DFT results

MgHfSiO$_{5}$ (space group Cc) was studied in GGA-PBEsol (remark: doubtful), where its hole effective mass m$_{h}$* harmonically averaged over directions equals 4.087 m_0. Within r²SCAN, RbSnAs (space group R3m) is found to have a hole effective mass m$_{h}$* harmonically averaged over directions of 0.308 m_0. gold(III) phosphate (space group I$\bar{4}$) was studied in HLE16 (remark: doubtful), where its hole effective mass m$_{h}$* harmonically averaged over directions equals 3.416 m_0. Within LDA, ZnSbO$_{2}$F (space group P2$_{1}$/m) is found to have a hole effective mass m$_{h}$* harmonically averaged over directions of 1.565 m_0. Within r²SCAN+D3(BJ), SnSi$_{5}$C$_{6}$ (space group P3m1) is found to have a hole effective mass m$_{h}$* harmonically averaged over directions of 0.608 m_0. In5P2As3 (space group Cm) was studied in r²SCAN+D3(BJ)-ATM, where its hole effective mass m$_{h}$* harmonically averaged over directions equals 0.094 m_0. Within HSE, ScAsO$_{3}$ (space group R3m) (remark: doubtful) is found to have a hole effective mass m$_{h}$* harmonically averaged over directions of 2.620 m_0. LaTaN2O (space group Ima2) was studied in r²SCAN, where its hole effective mass m$_{h}$* harmonically averaged over directions equals 1.466 m_0, its shear modulus (VRH average) equals 96.71 GPa, its Young's modulus E in the Hill approximation equals 249.4 GPa, its Poisson's ratio (Voigt–Reuss–Hill average) equals 0.289 and its longitudinal wave speed c$_{L}$ in a polycrystal equals 5.986 km/s.